First-principles data

- Hf3ZrTi2N6 (space group Pm, monoclinic): GGA-PBEsol mean bond length at the Ti site for 6-fold coordination 2.178 angstrom, mean bond length at the Zr site for 6-fold coordination 2.259 angstrom
- TaTiNb2O8 (space group Pmmm, orthorhombic): r²SCAN mean bond length at the Ti site for 6-fold coordination 2.027 angstrom
- HfTiZr2Nb2N6 (space group Amm2, orthorhombic): GGA-PBEsol mean bond length at the Ti site for 6-fold coordination 2.204 angstrom